Simulation summary

crystal	space group	case	method	remark	result
BeAg₂SnS₄	No. 121	Bi dopant on a Sn site, 1 of 4 replaced	optB88-vdW	-	theoretical gap between the highest occupied and lowest unoccupied levels 0.000 eV
CaAg2Si2	I4/mmm	neutral Ca vacancy, 25-atom cell	TASK	-	mean density of states in a window of roughly ±0.4 eV centred on EF 0.319 states/eV per atom
(010)-oriented Ag₄SiSe₄ surface	No. 8	17.6 Å thick	r2SCAN+D3(BJ)	-	theoretical E_gap 0.32 eV
Au2CuSn4	C2/m	neutral Cu-on-Sn antisite (5-fold site), 28-atom cell	r2SCAN	-	mean density of states in a window of roughly ±0.4 eV centred on EF 0.374 states/eV per atom
(101)-oriented Nb₄MoGe₃ surface	No. 140	11.3 Å thick	v2-sregTM	-	mean density of states in a window of roughly ±0.2 eV centred on EF 0.532 states/eV per atom
BeZn₆S₄Te₃	No. 8	neutral Be self-interstitial, 28-atom supercell, elemental reference states	PET-MAD-S 1.6 (machine-learned potential)	-	formation enthalpy 2.58 eV
Sr₄Bi₂O	No. 11	neutral Bi self-interstitial, 28-atom supercell, elemental reference states	PBEsol	doubtful	formation enthalpy 0.74 eV
Ca3ZnTa4N4O8	P-42m	-	HSE06	-	enthalpy of formation -2.22 eV atom⁻¹
(100)-oriented Ta₂PtPd₄ surface	No. 12	8.9 Å thick	LDA	doubtful: it includes the strain energy of another functional's geometry	surface energy σ 2.69 J/m2
VRh2Ga	I4/mmm	-	PBEsol	-	mean density of states in a window of roughly ±0.2 eV centred on EF 0.829 states/eV per atom; avg. Fermi velocity vF 2.446 10⁵ m/s; DOS spin polarization near EF 32.84 %; arithmetic mean of the Voigt and Reuss shear moduli 82.56 GPa; aggregate Young's modulus Y (VRH) 222.1 GPa; elastic stiffness constant C11 301.7 GPa
PdNi2B	Cmcm	(010) surface, 8.3 Å film	LDA	-	E_vac − EF 5.16 eV
In3Ga3PAs5	Pm	neutral As vacancy (site 2 of 5), 24-atom cell, from the pure elements	vdW-DF2	doubtful: it includes the strain energy of another functional's geometry	formation enthalpy 1.56 eV